Computed values

r2SCAN+rVV10 predicts that a free-standing (110) film of 10 cation layers cut from rock salt (Fm-3m) ZnO (2×2 cell, with 3 HF taken up on each face per 51 Å² cell) (remark: not checked against measurements) has a surface stress along the cell's 6.02 Å edge (positive if tensile) of -1.52 N/m, a surface stress perpendicular to the cell's 6.02 Å edge (positive if tensile) of -0.27 N/m and a magnitude of the shear surface stress along the cell's 6.02 Å edge of 0.00 N/m.